Relaxed structures from a DFT study of the etch step (*N)3SiF + HF(g) → (*N)2SiF2 + *NH (HF breaking the Si-N back bond, with a neighbouring group of the surface as the proton's relay) on amorphous Si3N4 with 4.3 NH2 and 4.3 NH per nm²

They can include metastable forms, forms that only their symmetry keeps from distorting, and reference structures, such as a clean host or a free molecule. Many lattices were held, and may come from another functional. Learned potentials proposed many of the starting structures, and made any amorphous part.

A slab (2 F, 27 H, 45 N and 31 Si atoms), relaxed in r2SCAN+rVV10 with the first 39 atoms held:
105
Lattice="10.7284 0 0 0.5929 10.8538 0 0 0 22.5" pbc="T T F"
H 2.188 4.547 6
H 5.754 2.33 6.18
H 10.494 4.261 6.169
H 3.997 7.335 6.398
H 6.981 8.052 6.418
H 3.483 2.948 6.589
H 6.258 10.457 6.727
H 5.228 4.859 6.786
Si 1.007 4.577 6.898
H 1.956 8.568 7.009
H 10.335 1.802 7.179
N 3.734 6.919 7.282
Si 5.192 1.868 7.478
N 3.711 2.662 7.536
N 8.811 6.255 7.483
H 2.967 10.382 7.474
N 5.474 0.144 7.553
H 8.732 0.884 7.606
H 11.187 8.916 7.608
N 0.959 6.191 7.706
Si 7.428 7.49 7.714
N 8.138 0.096 7.828
Si 4.791 5.75 7.882
Si 2.231 7.385 7.867
N 10.335 8.554 8.019
N 1.193 3.546 8.275
Si 10.277 6.88 8.401
N 3.258 10.443 8.433
Si 10.619 2.415 8.501
N 6.178 6.616 8.522
Si 6.697 0.455 8.707
N 6.376 2.136 8.839
Si 2.889 3.427 8.774
Si 9.291 9.658 8.783
Si 8.696 4.95 8.914
N 7.897 8.588 8.904
N 9.094 3.269 8.985
N 3.942 4.813 9.137
N 2.371 7.853 9.543
Si 2.261 0.791 9.615
N 0.54 1.131 9.551
Si 3.49 9.258 9.63
Si 7.501 3.035 9.838
N 9.793 5.968 9.788
N 7.27 4.743 9.882
N 3.074 2.26 9.995
N 4.981 8.615 9.999
Si 6.639 8.916 10.042
Si 6.425 6.203 10.219
N 7.094 10.533 10.347
N 9.634 10.527 10.313
Si 3.913 5.105 10.817
N 3.431 10.557 10.806
Si 10.525 0.253 10.883
Si 1.959 7.072 11.106
N 7.042 7.589 11.106
N 2.293 5.347 11.274
N 5.014 6.28 11.256
Si 10.025 5.74 11.443
N 7.798 2.503 11.473
Si 8.412 10.326 11.52
Si 3.645 2.45 11.615
N 4.629 3.796 11.598
Si 4.703 7.944 11.625
N 0.974 9.665 11.585
N 10.52 4.112 11.813
N 11.106 7.038 11.774
N 3.034 7.994 12.142
N 4.736 1.275 12.228
N 10.503 1.35 12.248
Si 9.447 2.762 12.283
Si 4.38 10.707 12.263
Si 1.443 4.266 12.393
Si 10.644 8.575 12.42
N 8.978 8.861 12.351
Si 6.449 1.77 12.518
H 4.961 4.073 12.511
N 8.68 5.991 12.494
N 2.223 2.713 12.582
Si 7.934 7.52 12.551
N 5.24 9.275 12.6
Si 2.142 9.369 12.836
N 7.274 0.326 12.886
Si 1.286 1.39 13.194
N 2.933 10.843 13.306
H 8.809 5.506 13.375
H 5.876 9.183 13.382
H 6.546 3.857 13.656
H 7.775 0.216 13.769
N 6.313 2.889 13.833
N 0.861 8.825 13.858
N 9.134 2.956 13.993
N 1.377 4.917 13.99
H 1.313 5.924 14.08
N 7.139 7.689 14.063
H 8.198 3.179 14.315
H 5.513 2.812 14.445
H 9.849 3.492 14.477
H 6.577 6.966 14.487
F 0.866 1.782 14.68
H 2.009 4.535 14.679
H 0.904 8.283 14.706
H 9.1 1.523 14.753
H 7.551 8.299 14.754
F 8.887 0.674 15.206

A slab (2 F, 27 H, 45 N and 31 Si atoms), relaxed in r2SCAN+rVV10 with the first 39 atoms held:
105
Lattice="10.7284 0 0 0.5929 10.8538 0 0 0 22.5" pbc="T T F"
H 2.188 4.547 6
H 5.754 2.33 6.18
H 10.494 4.261 6.169
H 3.997 7.335 6.398
H 6.981 8.052 6.418
H 3.483 2.948 6.589
H 6.258 10.457 6.727
H 5.228 4.859 6.786
Si 1.007 4.577 6.898
H 1.956 8.568 7.009
H 10.335 1.802 7.179
N 3.734 6.919 7.282
Si 5.192 1.868 7.478
N 3.711 2.662 7.536
N 8.811 6.255 7.483
H 2.967 10.382 7.474
N 5.474 0.144 7.553
H 8.732 0.884 7.606
H 11.187 8.916 7.608
N 0.959 6.191 7.706
Si 7.428 7.49 7.714
N 8.138 0.096 7.828
Si 4.791 5.75 7.882
Si 2.231 7.385 7.867
N 10.335 8.554 8.019
N 1.193 3.546 8.275
Si 10.277 6.88 8.401
N 3.258 10.443 8.433
Si 10.619 2.415 8.501
N 6.178 6.616 8.522
Si 6.697 0.455 8.707
N 6.376 2.136 8.839
Si 2.889 3.427 8.774
Si 9.291 9.658 8.783
Si 8.696 4.95 8.914
N 7.897 8.588 8.904
N 9.094 3.269 8.985
N 3.942 4.813 9.137
N 2.371 7.853 9.543
N 0.544 1.122 9.531
Si 2.262 0.795 9.614
Si 3.485 9.268 9.636
Si 7.487 3.044 9.812
N 9.792 5.953 9.787
N 7.267 4.747 9.883
N 3.099 2.252 9.978
N 4.983 8.63 10.011
Si 6.644 8.919 10.051
Si 6.417 6.206 10.218
N 7.111 10.537 10.348
N 9.658 10.507 10.314
Si 3.891 5.109 10.818
N 3.41 10.562 10.819
Si 10.538 0.276 10.897
Si 1.941 7.081 11.101
N 7.062 7.58 11.097
N 2.263 5.351 11.26
N 5.003 6.287 11.253
N 7.768 2.505 11.445
Si 10.015 5.775 11.451
Si 8.438 10.354 11.518
Si 3.582 2.439 11.632
N 4.573 3.801 11.645
Si 4.674 7.953 11.624
N 11.073 7.089 11.708
N 0.953 9.726 11.702
N 10.477 4.155 11.89
N 4.718 1.282 12.245
N 10.47 1.429 12.164
Si 9.442 2.761 12.159
N 3.017 7.992 12.156
Si 4.341 10.713 12.293
Si 1.454 4.232 12.399
N 8.953 8.9 12.413
Si 6.413 1.79 12.489
N 2.147 2.643 12.528
N 8.681 6.026 12.528
Si 10.637 8.582 12.456
H 4.776 4.113 12.586
Si 7.912 7.548 12.559
N 5.261 9.284 12.585
N 7.372 0.436 12.889
Si 2.126 9.361 12.926
Si 1.148 1.346 13.418
H 8.926 5.66 13.442
N 2.953 10.834 13.378
H 6.468 3.902 13.53
H 5.678 9.109 13.493
H 7.85 10.721 13.717
N 6.365 2.936 13.825
N 1.513 5.061 13.921
H 2.026 5.932 13.926
N 0.882 8.639 13.898
N 9.102 2.808 14.008
N 7.074 7.672 14.072
H 8.086 2.905 14.243
F 0.096 0.444 14.379
H 9.427 1.893 14.356
H 5.557 2.859 14.433
H 6.532 6.887 14.411
H 9.676 3.51 14.473
H 1.018 7.821 14.476
F 1.051 2.456 14.663
H 1.733 4.493 14.726
H 7.6 8.08 14.833

A slab (2 F, 27 H, 45 N and 31 Si atoms), relaxed in r2SCAN+rVV10 with the first 39 atoms held:
105
Lattice="10.7284 0 0 0.5929 10.8538 0 0 0 22.5" pbc="T T F"
H 2.188 4.547 6
H 5.754 2.33 6.18
H 10.494 4.261 6.169
H 3.997 7.335 6.398
H 6.981 8.052 6.418
H 3.483 2.948 6.589
H 6.258 10.457 6.727
H 5.228 4.859 6.786
Si 1.007 4.577 6.898
H 1.956 8.568 7.009
H 10.335 1.802 7.179
N 3.734 6.919 7.282
Si 5.192 1.868 7.478
N 3.711 2.662 7.536
N 8.811 6.255 7.483
H 2.967 10.382 7.474
N 5.474 0.144 7.553
H 8.732 0.884 7.606
H 11.187 8.916 7.608
N 0.959 6.191 7.706
Si 7.428 7.49 7.714
N 8.138 0.096 7.828
Si 4.791 5.75 7.882
Si 2.231 7.385 7.867
N 10.335 8.554 8.019
N 1.193 3.546 8.275
Si 10.277 6.88 8.401
N 3.258 10.443 8.433
Si 10.619 2.415 8.501
N 6.178 6.616 8.522
Si 6.697 0.455 8.707
N 6.376 2.136 8.839
Si 2.889 3.427 8.774
Si 9.291 9.658 8.783
Si 8.696 4.95 8.914
N 7.897 8.588 8.904
N 9.094 3.269 8.985
N 3.942 4.813 9.137
N 2.371 7.853 9.543
N 0.539 1.136 9.549
Si 2.24 0.783 9.631
Si 3.504 9.257 9.625
Si 7.464 3.059 9.82
N 9.799 5.974 9.791
N 7.269 4.758 9.859
N 3.054 2.267 10.004
N 5.002 8.618 9.997
Si 6.666 8.917 10.06
Si 6.444 6.214 10.21
N 9.661 10.429 10.293
N 7.111 10.542 10.356
Si 3.926 5.105 10.822
N 3.457 10.555 10.823
Si 10.48 0.311 10.91
Si 1.984 7.083 11.135
N 7.114 7.566 11.084
N 2.317 5.339 11.347
N 5.033 6.283 11.251
Si 10.055 5.78 11.44
N 7.681 2.614 11.477
Si 8.456 10.341 11.519
Si 3.677 2.449 11.587
N 4.668 3.796 11.587
Si 4.708 7.936 11.607
N 1.017 9.753 11.642
N 10.524 4.141 11.813
N 0.398 7.084 11.789
N 10.159 1.351 12.141
Si 9.402 2.779 12.116
N 4.781 1.285 12.187
N 3.062 8.022 12.159
Si 4.508 10.668 12.205
Si 1.434 4.201 12.422
Si 10.693 8.637 12.448
N 9.006 8.894 12.42
Si 6.458 1.803 12.508
H 4.933 4.087 12.52
N 8.716 6.005 12.514
N 5.396 9.243 12.511
Si 7.963 7.539 12.553
N 2.31 2.693 12.656
N 7.267 0.35 12.879
Si 2.201 9.45 12.854
H 8.931 5.64 13.434
H 5.757 9.096 13.446
N 3.214 10.75 13.424
H 7.838 0.261 13.708
H 6.431 3.823 13.739
Si 2.212 1.489 13.888
N 6.381 2.829 13.93
N 0.933 8.865 13.894
N 9.196 3.014 13.991
N 1.256 4.813 14.046
H 1.032 5.804 14.078
N 7.151 7.619 14.072
H 9.672 2.174 14.332
H 8.216 3.014 14.329
H 9.752 3.8 14.336
H 5.595 2.648 14.548
H 6.672 6.834 14.485
H 1.053 8.203 14.648
F 0.869 1.57 14.738
H 2.042 4.649 14.666
H 7.465 8.281 14.765
F 3.306 1.929 14.987

A slab (2 F, 27 H, 45 N and 31 Si atoms), relaxed in r2SCAN+rVV10 with the first 39 atoms held:
105
Lattice="10.7284 0 0 0.5929 10.8538 0 0 0 22.5" pbc="T T F"
H 2.188 4.547 6
H 5.754 2.33 6.18
H 10.494 4.261 6.169
H 3.997 7.335 6.398
H 6.981 8.052 6.418
H 3.483 2.948 6.589
H 6.258 10.457 6.727
H 5.228 4.859 6.786
Si 1.007 4.577 6.898
H 1.956 8.568 7.009
H 10.335 1.802 7.179
N 3.734 6.919 7.282
Si 5.192 1.868 7.478
N 3.711 2.662 7.536
N 8.811 6.255 7.483
H 2.967 10.382 7.474
N 5.474 0.144 7.553
H 8.732 0.884 7.606
H 11.187 8.916 7.608
N 0.959 6.191 7.706
Si 7.428 7.49 7.714
N 8.138 0.096 7.828
Si 4.791 5.75 7.882
Si 2.231 7.385 7.867
N 10.335 8.554 8.019
N 1.193 3.546 8.275
Si 10.277 6.88 8.401
N 3.258 10.443 8.433
Si 10.619 2.415 8.501
N 6.178 6.616 8.522
Si 6.697 0.455 8.707
N 6.376 2.136 8.839
Si 2.889 3.427 8.774
Si 9.291 9.658 8.783
Si 8.696 4.95 8.914
N 7.897 8.588 8.904
N 9.094 3.269 8.985
N 3.942 4.813 9.137
N 2.371 7.853 9.543
N 0.54 1.137 9.55
Si 2.24 0.783 9.632
Si 3.505 9.257 9.625
Si 7.463 3.059 9.821
N 9.799 5.975 9.791
N 7.269 4.758 9.859
N 3.054 2.267 10.004
N 5.003 8.616 9.995
Si 6.666 8.917 10.06
Si 6.444 6.214 10.211
N 9.662 10.431 10.291
N 7.113 10.541 10.355
Si 3.927 5.105 10.822
N 3.459 10.555 10.822
Si 10.48 0.312 10.91
Si 1.985 7.083 11.135
N 7.114 7.566 11.085
N 2.318 5.339 11.347
N 5.034 6.283 11.252
Si 10.056 5.781 11.441
N 7.682 2.615 11.478
Si 8.457 10.343 11.518
Si 3.678 2.449 11.586
N 4.669 3.796 11.587
Si 4.709 7.937 11.607
N 1.018 9.755 11.641
N 10.525 4.142 11.814
N 0.399 7.084 11.789
N 10.158 1.352 12.142
Si 9.402 2.78 12.117
N 4.782 1.284 12.185
N 3.063 8.022 12.159
Si 4.509 10.668 12.206
Si 1.434 4.201 12.422
Si 10.695 8.638 12.446
N 9.008 8.895 12.417
Si 6.458 1.803 12.509
H 4.935 4.085 12.52
N 8.718 6.007 12.517
N 5.396 9.243 12.509
Si 7.964 7.541 12.553
N 2.311 2.693 12.656
N 7.267 0.349 12.879
Si 2.201 9.451 12.853
H 8.938 5.645 13.437
H 5.773 9.096 13.439
N 3.215 10.751 13.424
H 7.844 0.265 13.704
H 6.429 3.824 13.738
Si 2.213 1.49 13.888
N 6.379 2.829 13.93
N 0.933 8.866 13.894
N 9.197 3.017 13.994
N 1.255 4.816 14.046
H 1.043 5.809 14.075
N 7.15 7.628 14.071
H 9.669 2.176 14.337
H 8.218 3.022 14.332
H 9.758 3.802 14.336
H 5.593 2.65 14.548
H 6.66 6.846 14.477
H 1.054 8.203 14.646
F 0.871 1.573 14.738
H 2.034 4.643 14.672
H 7.482 8.273 14.771
F 3.307 1.931 14.987

A slab (2 F, 27 H, 45 N and 31 Si atoms), relaxed in r2SCAN+rVV10 with the first 39 atoms held:
105
Lattice="10.7284 0 0 0.5929 10.8538 0 0 0 22.5" pbc="T T F"
H 2.188 4.547 6
H 5.754 2.33 6.18
H 10.494 4.261 6.169
H 3.997 7.335 6.398
H 6.981 8.052 6.418
H 3.483 2.948 6.589
H 6.258 10.457 6.727
H 5.228 4.859 6.786
Si 1.007 4.577 6.898
H 1.956 8.568 7.009
H 10.335 1.802 7.179
N 3.734 6.919 7.282
Si 5.192 1.868 7.478
N 3.711 2.662 7.536
N 8.811 6.255 7.483
H 2.967 10.382 7.474
N 5.474 0.144 7.553
H 8.732 0.884 7.606
H 11.187 8.916 7.608
N 0.959 6.191 7.706
Si 7.428 7.49 7.714
N 8.138 0.096 7.828
Si 4.791 5.75 7.882
Si 2.231 7.385 7.867
N 10.335 8.554 8.019
N 1.193 3.546 8.275
Si 10.277 6.88 8.401
N 3.258 10.443 8.433
Si 10.619 2.415 8.501
N 6.178 6.616 8.522
Si 6.697 0.455 8.707
N 6.376 2.136 8.839
Si 2.889 3.427 8.774
Si 9.291 9.658 8.783
Si 8.696 4.95 8.914
N 7.897 8.588 8.904
N 9.094 3.269 8.985
N 3.942 4.813 9.137
N 2.371 7.853 9.543
Si 2.257 0.785 9.637
N 0.54 1.151 9.578
Si 3.5 9.254 9.626
Si 7.468 3.048 9.833
N 9.808 5.97 9.786
N 7.273 4.751 9.869
N 3.061 2.263 10.001
N 4.998 8.621 9.992
Si 6.661 8.909 10.053
Si 6.442 6.206 10.21
N 9.663 10.444 10.301
N 7.116 10.53 10.346
Si 3.937 5.089 10.831
N 3.447 10.549 10.828
Si 10.495 0.293 10.884
Si 1.995 7.066 11.133
N 7.103 7.565 11.079
N 5.03 6.284 11.246
N 2.324 5.327 11.346
Si 10.073 5.773 11.439
N 7.705 2.562 11.473
Si 8.443 10.329 11.514
Si 3.708 2.44 11.584
N 4.692 3.781 11.556
Si 4.713 7.935 11.601
N 0.992 9.795 11.709
N 10.539 4.125 11.794
N 0.406 7.097 11.761
N 4.796 1.262 12.191
N 10.199 1.399 12.15
N 3.061 8.026 12.151
Si 4.509 10.658 12.212
Si 9.346 2.874 12.255
Si 1.445 4.177 12.424
N 8.989 8.874 12.419
H 5.13 3.992 12.451
N 8.767 6.022 12.515
Si 7.952 7.505 12.547
Si 10.683 8.617 12.464
N 5.405 9.236 12.513
Si 6.468 1.802 12.551
N 2.331 2.666 12.643
N 7.408 0.412 12.882
Si 2.208 9.432 12.883
H 10.146 0.917 13.041
H 8.656 5.346 13.265
N 3.225 10.734 13.437
H 5.752 9.053 13.452
H 7.907 10.716 13.725
Si 2.236 1.484 13.897
N 6.177 2.862 13.864
N 9.06 3.261 13.924
N 0.932 8.831 13.909
N 7.06 7.588 14.039
N 1.292 4.743 14.05
H 0.847 5.645 14.17
H 6.924 3.419 14.254
H 6.489 6.782 14.27
H 9.932 3.575 14.352
H 8.692 2.506 14.493
H 5.431 2.655 14.513
H 2.121 4.698 14.631
H 1.064 8.137 14.632
F 0.852 1.521 14.674
H 7.624 7.822 14.847
F 3.294 1.922 15.02

A slab (2 F, 27 H, 45 N and 31 Si atoms), relaxed in r2SCAN+rVV10 with the first 39 atoms held:
105
Lattice="10.7284 0 0 0.5929 10.8538 0 0 0 22.5" pbc="T T F"
H 2.188 4.547 6
H 5.754 2.33 6.18
H 10.494 4.261 6.169
H 3.997 7.335 6.398
H 6.981 8.052 6.418
H 3.483 2.948 6.589
H 6.258 10.457 6.727
H 5.228 4.859 6.786
Si 1.007 4.577 6.898
H 1.956 8.568 7.009
H 10.335 1.802 7.179
N 3.734 6.919 7.282
Si 5.192 1.868 7.478
N 3.711 2.662 7.536
N 8.811 6.255 7.483
H 2.967 10.382 7.474
N 5.474 0.144 7.553
H 8.732 0.884 7.606
H 11.187 8.916 7.608
N 0.959 6.191 7.706
Si 7.428 7.49 7.714
N 8.138 0.096 7.828
Si 4.791 5.75 7.882
Si 2.231 7.385 7.867
N 10.335 8.554 8.019
N 1.193 3.546 8.275
Si 10.277 6.88 8.401
N 3.258 10.443 8.433
Si 10.619 2.415 8.501
N 6.178 6.616 8.522
Si 6.697 0.455 8.707
N 6.376 2.136 8.839
Si 2.889 3.427 8.774
Si 9.291 9.658 8.783
Si 8.696 4.95 8.914
N 7.897 8.588 8.904
N 9.094 3.269 8.985
N 3.942 4.813 9.137
N 2.371 7.853 9.543
Si 2.26 0.794 9.616
N 0.538 1.135 9.559
Si 3.484 9.263 9.631
Si 7.495 3.031 9.845
N 9.807 5.958 9.789
N 7.274 4.743 9.892
N 3.082 2.26 9.994
N 4.977 8.632 10.001
Si 6.636 8.917 10.039
Si 6.421 6.203 10.216
N 7.098 10.531 10.343
N 9.638 10.513 10.317
Si 3.923 5.101 10.818
N 3.415 10.56 10.814
Si 10.52 0.257 10.89
Si 1.957 7.08 11.099
N 7.034 7.59 11.098
N 5.005 6.293 11.235
N 2.293 5.352 11.255
N 7.793 2.467 11.466
Si 10.029 5.751 11.455
Si 8.415 10.33 11.515
Si 3.67 2.452 11.611
N 4.64 3.803 11.608
Si 4.693 7.948 11.62
N 0.954 9.672 11.609
N 11.107 7.051 11.769
N 10.526 4.122 11.855
N 3.024 7.998 12.142
N 4.737 1.269 12.238
N 10.49 1.356 12.256
Si 9.427 2.763 12.288
Si 1.467 4.253 12.34
Si 4.371 10.71 12.268
Si 10.622 8.574 12.433
N 8.945 8.853 12.384
H 4.97 4.099 12.524
N 8.726 6.026 12.523
Si 6.445 1.779 12.569
N 2.222 2.704 12.556
Si 7.895 7.501 12.555
N 5.245 9.281 12.596
Si 2.13 9.367 12.844
N 7.382 0.388 12.892
Si 1.279 1.397 13.178
H 8.547 5.304 13.214
N 2.918 10.844 13.317
H 5.752 9.118 13.462
H 7.909 10.705 13.746
N 6.214 2.794 13.914
N 9.017 3.183 13.92
N 1.687 4.992 13.935
N 0.849 8.816 13.876
H 1.258 5.91 14.022
N 6.967 7.591 14.014
H 6.862 3.532 14.147
H 3.216 5.18 14.149
H 6.251 6.884 14.162
H 5.294 2.947 14.296
F 4.21 5.246 14.276
H 9.839 3.454 14.448
H 8.551 2.455 14.453
F 0.843 1.838 14.658
H 1.395 4.411 14.717
H 0.931 8.215 14.682
H 7.508 7.689 14.865

A slab (2 F, 27 H, 45 N and 31 Si atoms), relaxed in r2SCAN+rVV10 with the first 39 atoms held:
105
Lattice="10.7284 0 0 0.5929 10.8538 0 0 0 22.5" pbc="T T F"
H 2.188 4.547 6
H 5.754 2.33 6.18
H 10.494 4.261 6.169
H 3.997 7.335 6.398
H 6.981 8.052 6.418
H 3.483 2.948 6.589
H 6.258 10.457 6.727
H 5.228 4.859 6.786
Si 1.007 4.577 6.898
H 1.956 8.568 7.009
H 10.335 1.802 7.179
N 3.734 6.919 7.282
Si 5.192 1.868 7.478
N 3.711 2.662 7.536
N 8.811 6.255 7.483
H 2.967 10.382 7.474
N 5.474 0.144 7.553
H 8.732 0.884 7.606
H 11.187 8.916 7.608
N 0.959 6.191 7.706
Si 7.428 7.49 7.714
N 8.138 0.096 7.828
Si 4.791 5.75 7.882
Si 2.231 7.385 7.867
N 10.335 8.554 8.019
N 1.193 3.546 8.275
Si 10.277 6.88 8.401
N 3.258 10.443 8.433
Si 10.619 2.415 8.501
N 6.178 6.616 8.522
Si 6.697 0.455 8.707
N 6.376 2.136 8.839
Si 2.889 3.427 8.774
Si 9.291 9.658 8.783
Si 8.696 4.95 8.914
N 7.897 8.588 8.904
N 9.094 3.269 8.985
N 3.942 4.813 9.137
N 2.371 7.853 9.543
Si 2.264 0.794 9.617
N 0.543 1.137 9.558
Si 3.486 9.263 9.629
Si 7.499 3.028 9.844
N 9.799 5.962 9.788
N 7.271 4.74 9.886
N 3.077 2.262 10
N 4.978 8.627 9.999
Si 6.637 8.919 10.037
Si 6.424 6.199 10.218
N 7.099 10.532 10.341
N 9.643 10.529 10.308
Si 3.925 5.097 10.821
N 3.427 10.558 10.811
Si 10.527 0.258 10.888
Si 1.954 7.077 11.097
N 7.029 7.593 11.097
N 5.009 6.287 11.246
N 2.294 5.348 11.261
N 7.795 2.462 11.464
Si 10.011 5.755 11.451
Si 8.423 10.346 11.506
Si 3.663 2.449 11.621
N 4.628 3.799 11.61
Si 4.7 7.946 11.617
N 0.967 9.669 11.594
N 11.104 7.045 11.768
N 10.512 4.132 11.868
N 4.74 1.27 12.245
N 3.029 7.983 12.153
N 10.493 1.348 12.26
Si 9.433 2.76 12.322
Si 1.451 4.256 12.343
Si 4.377 10.707 12.269
Si 10.629 8.576 12.42
N 8.958 8.872 12.353
H 5.124 4.005 12.477
N 8.668 6.002 12.484
Si 7.917 7.52 12.536
Si 6.459 1.781 12.559
N 2.214 2.708 12.57
N 5.249 9.275 12.599
Si 2.13 9.363 12.844
N 7.386 0.388 12.897
Si 1.278 1.389 13.191
N 2.925 10.838 13.312
H 8.86 5.615 13.406
H 5.771 9.109 13.456
H 7.895 10.682 13.734
N 6.202 2.904 13.826
H 2.097 5.887 13.912
N 0.846 8.814 13.867
N 9.055 3.044 13.977
N 1.552 5.027 13.958
N 7.078 7.668 14.047
H 7.061 3.269 14.233
H 6.541 6.854 14.332
H 9.528 3.812 14.442
H 5.493 2.674 14.508
H 9.084 2.223 14.568
H 2.006 4.409 14.625
H 0.321 5.402 14.551
H 0.896 8.168 14.642
F 0.868 1.785 14.685
H 7.693 7.915 14.815
F 10.13 5.659 14.988

A slab (2 F, 27 H, 45 N and 31 Si atoms), relaxed in r2SCAN+rVV10 with the first 39 atoms held:
105
Lattice="10.7284 0 0 0.5929 10.8538 0 0 0 22.5" pbc="T T F"
H 2.188 4.547 6
H 5.754 2.33 6.18
H 10.494 4.261 6.169
H 3.997 7.335 6.398
H 6.981 8.052 6.418
H 3.483 2.948 6.589
H 6.258 10.457 6.727
H 5.228 4.859 6.786
Si 1.007 4.577 6.898
H 1.956 8.568 7.009
H 10.335 1.802 7.179
N 3.734 6.919 7.282
Si 5.192 1.868 7.478
N 3.711 2.662 7.536
N 8.811 6.255 7.483
H 2.967 10.382 7.474
N 5.474 0.144 7.553
H 8.732 0.884 7.606
H 11.187 8.916 7.608
N 0.959 6.191 7.706
Si 7.428 7.49 7.714
N 8.138 0.096 7.828
Si 4.791 5.75 7.882
Si 2.231 7.385 7.867
N 10.335 8.554 8.019
N 1.193 3.546 8.275
Si 10.277 6.88 8.401
N 3.258 10.443 8.433
Si 10.619 2.415 8.501
N 6.178 6.616 8.522
Si 6.697 0.455 8.707
N 6.376 2.136 8.839
Si 2.889 3.427 8.774
Si 9.291 9.658 8.783
Si 8.696 4.95 8.914
N 7.897 8.588 8.904
N 9.094 3.269 8.985
N 3.942 4.813 9.137
N 2.371 7.853 9.543
Si 2.256 0.785 9.637
N 0.539 1.15 9.577
Si 3.499 9.254 9.626
Si 7.468 3.049 9.832
N 9.809 5.969 9.785
N 7.273 4.751 9.87
N 3.061 2.263 10.001
N 4.998 8.622 9.99
Si 6.661 8.91 10.053
Si 6.441 6.206 10.21
N 9.663 10.442 10.302
N 7.116 10.531 10.346
Si 3.936 5.089 10.83
N 3.445 10.549 10.828
Si 10.496 0.291 10.883
Si 1.995 7.066 11.133
N 7.099 7.565 11.08
N 5.029 6.283 11.245
N 2.323 5.325 11.345
Si 10.074 5.773 11.439
N 7.704 2.561 11.471
Si 8.443 10.328 11.514
Si 3.707 2.441 11.584
N 4.692 3.781 11.555
Si 4.713 7.935 11.599
N 0.991 9.794 11.711
N 10.538 4.124 11.793
N 0.406 7.097 11.759
N 10.198 1.397 12.149
N 4.794 1.262 12.191
N 3.061 8.026 12.15
Si 4.507 10.659 12.211
Si 9.345 2.872 12.254
Si 1.443 4.177 12.424
N 8.989 8.873 12.42
Si 6.467 1.801 12.549
H 5.128 3.992 12.452
N 8.771 6.024 12.517
Si 7.951 7.505 12.548
Si 10.683 8.615 12.465
N 5.404 9.238 12.51
N 2.33 2.667 12.643
N 7.407 0.412 12.881
Si 2.208 9.431 12.883
H 10.153 0.918 13.042
H 8.649 5.343 13.261
H 5.751 9.052 13.449
N 3.224 10.734 13.437
H 7.915 10.719 13.727
Si 2.233 1.484 13.896
N 6.174 2.859 13.863
N 9.057 3.256 13.923
N 0.933 8.829 13.91
N 7.054 7.589 14.036
N 1.283 4.741 14.05
H 0.813 5.63 14.172
H 6.92 3.412 14.26
H 6.501 6.774 14.278
H 9.929 3.566 14.353
H 8.684 2.502 14.49
H 5.426 2.645 14.508
H 2.113 4.719 14.63
H 1.064 8.136 14.634
F 0.848 1.52 14.669
H 7.609 7.853 14.841
F 3.289 1.923 15.021

A slab (2 F, 27 H, 45 N and 31 Si atoms), relaxed in r2SCAN+rVV10 with the first 39 atoms held:
105
Lattice="10.7284 0 0 0.5929 10.8538 0 0 0 22.5" pbc="T T F"
H 2.188 4.547 6
H 5.754 2.33 6.18
H 10.494 4.261 6.169
H 3.997 7.335 6.398
H 6.981 8.052 6.418
H 3.483 2.948 6.589
H 6.258 10.457 6.727
H 5.228 4.859 6.786
Si 1.007 4.577 6.898
H 1.956 8.568 7.009
H 10.335 1.802 7.179
N 3.734 6.919 7.282
Si 5.192 1.868 7.478
N 3.711 2.662 7.536
N 8.811 6.255 7.483
H 2.967 10.382 7.474
N 5.474 0.144 7.553
H 8.732 0.884 7.606
H 11.187 8.916 7.608
N 0.959 6.191 7.706
Si 7.428 7.49 7.714
N 8.138 0.096 7.828
Si 4.791 5.75 7.882
Si 2.231 7.385 7.867
N 10.335 8.554 8.019
N 1.193 3.546 8.275
Si 10.277 6.88 8.401
N 3.258 10.443 8.433
Si 10.619 2.415 8.501
N 6.178 6.616 8.522
Si 6.697 0.455 8.707
N 6.376 2.136 8.839
Si 2.889 3.427 8.774
Si 9.291 9.658 8.783
Si 8.696 4.95 8.914
N 7.897 8.588 8.904
N 9.094 3.269 8.985
N 3.942 4.813 9.137
N 2.371 7.853 9.543
Si 2.256 0.785 9.637
N 0.539 1.15 9.578
Si 3.499 9.254 9.626
Si 7.468 3.049 9.832
N 9.809 5.969 9.785
N 7.273 4.751 9.869
N 3.06 2.263 10.002
N 4.998 8.622 9.991
Si 6.661 8.91 10.052
Si 6.442 6.206 10.209
N 9.662 10.442 10.302
N 7.116 10.531 10.347
Si 3.937 5.089 10.83
N 3.446 10.55 10.828
Si 10.495 0.29 10.884
Si 1.995 7.066 11.133
N 7.1 7.565 11.079
N 5.03 6.284 11.245
N 2.323 5.326 11.344
Si 10.074 5.772 11.439
N 7.704 2.562 11.472
Si 8.442 10.327 11.514
Si 3.707 2.441 11.584
N 4.691 3.781 11.556
Si 4.714 7.935 11.6
N 0.991 9.793 11.711
N 10.539 4.124 11.793
N 0.406 7.096 11.761
N 10.198 1.397 12.15
N 4.795 1.263 12.191
N 3.062 8.026 12.151
Si 4.508 10.659 12.212
Si 9.346 2.872 12.254
Si 1.445 4.178 12.423
N 8.988 8.872 12.421
Si 6.468 1.802 12.549
H 5.13 3.992 12.452
N 8.768 6.021 12.514
Si 7.951 7.503 12.547
Si 10.682 8.614 12.466
N 5.405 9.238 12.512
N 2.329 2.667 12.644
N 7.407 0.412 12.881
Si 2.208 9.431 12.883
H 10.152 0.917 13.042
H 8.653 5.345 13.262
N 3.224 10.735 13.437
H 5.747 9.051 13.452
H 7.923 10.721 13.729
Si 2.235 1.485 13.897
N 6.177 2.86 13.863
N 9.059 3.26 13.923
N 0.933 8.83 13.911
N 1.294 4.747 14.049
N 7.053 7.581 14.035
H 0.853 5.652 14.165
H 6.925 3.411 14.258
H 9.929 3.581 14.35
H 6.511 6.759 14.279
H 8.695 2.505 14.494
H 5.431 2.645 14.511
H 2.125 4.703 14.627
H 1.067 8.138 14.635
F 0.85 1.522 14.673
H 7.602 7.856 14.84
F 3.293 1.923 15.02
